{"compound": "InGa2N3", "space_group": "No. 44", "system": "-1% (100) biaxial strain", "method": "GGA-PBEsol", "calculated Eg^dir [eV]": 0.809}
{"compound": "MgGeP2", "space_group": "I-42d", "system": "+1.6% uniaxial strain along [001]", "method": "r²SCAN", "static εr": 10.7}
{"compound": "9R-BaRuO3", "space_group": "R-3m", "method": "HSE06", "remark": "doubtful: the average over energy may be far from the value at the Fermi level itself, and can even change the other way", "N(E) within ~0.4 eV of EF [states/eV per atom]": 0.355}
{"compound": "CaRuO4", "space_group": "No. 88", "method": "r²SCAN", "remark": "without LO-TO splitting", "ω_max(Γ) [cm^-1]": 835}
{"compound": "Lu3LiAl2", "space_group": "No. 123", "method": "r²SCAN", "wavenumber of the lowest-lying optical phonon at the Brillouin zone centre (negative if imaginary) [cm^-1]": 62.36}
{"compound": "ScIn2N3", "space_group": "No. 44", "method": "GGA-PBEsol", "speed of sound (shear waves, polycrystal) [km/s]": 2.804, "Debye temperature from elastic constants [K]": 380.2}
{"compound": "CdGa2Se3Te", "space_group": "No. 1", "method": "BEEF-vdW", "volume [Å³/atom]": 29.2}
{"compound": "Rb2AuI", "space_group": "No. 160", "method": "GGA-PBEsol", "static εr": 5.9}